## ScHf₃ (111) surface (Cmcm)
r2SCAN results
surface formation energy: 1.96 J m⁻²

## Y₅AsS₄ (I4/m)
anisotropic Eliashberg theory in PBEsol results
T_c obtained by solving the anisotropic Eliashberg equations: 1.0 K